Simulation summary

MoSi2-type Au$_{2}$Al by HSE12 => lowest zone-center optical phonon frequency (negative if imaginary) 88.53 cm⁻¹
In2AlGaSe4 in P1 by LDA => formation enthalpy -0.52 eV atom⁻¹
Cd$_{3}$HgZn$_{2}$TeSe$_{5}$ in Cm, monoclinic by Stillinger-Weber (force field) => cell volume per atom 27.0 A^3/atom
BaGe$_{2}$Si$_{2}$ in P$\bar{3}$m1, trigonal by PBEsol => ρλ along the c-axis 27.98 10⁻¹⁶ Ω m²
ordered Sr$_{0.5}$Ca$_{0.5}$S$_{3}$ in P$\bar{4}$, tetragonal by r²SCAN => harmonic mean of the directional hole effective masses 1.359 m0, maximum phonon frequency at Γ (simulation cell) 466.3 cm⁻¹, energy of mixing ΔE$_{mix}$ (reference states: SrS$_{3}$ and CaS$_{3}$, both in space group P$\bar{4}$21m) 1.670 meV/atom
CsKPdC$_{2}$ in P3m1, trigonal by vdW-DF-C09 => harmonic mean of the directional hole effective masses 0.634 m0, G$_{VRH}$ 13.88 GPa, modulus of elasticity (Hill average) 37.39 GPa, stiffness matrix element C11 39.23 GPa, stiffness matrix element C12 25.58 GPa
VNb$_{2}$ in I4/mmm, tetragonal by LDA => lowest zone-center optical phonon frequency (negative if imaginary) 173.6 cm⁻¹
AgTlInAlF6 in F-43m by rMS-RPBEl => conduction-band effective mass 0.61 m0
Ti2AlN in P63/mmc, +2% uniaxial strain along [1-100] by MACE-MPA-0 (machine-learned potential) => cell volume per atom 13.4 A^3/atom
hexagonal NaNbTe₂ in P-6m2, No. 187 by HSE06 => calculated bandgap 0.71 eV
CuGeBi in F-43m by PBEsol => cell volume per atom 21.2 A^3/atom
In2PAs in P21/m by PET-OMAD-S (machine-learned potential) (remark: without LO-TO splitting) => maximum zone-center phonon frequency (no LO-TO splitting) 347 cm⁻¹